Calculated properties

At the optB88-vdW//rev-vdW-DF2 level, the reaction CHC* → C2* + H* on Si-terminated NbSi2(10-12) precovered with 11.7 Si per nm² (1.53 nm² cell) (remark: not checked against measurements; the surface itself rearranges; the layer rearranges into a lower form than its reference; the layer has a lower arrangement that the search missed) shows a reaction energy with each species adsorbed separately of 0.47 eV.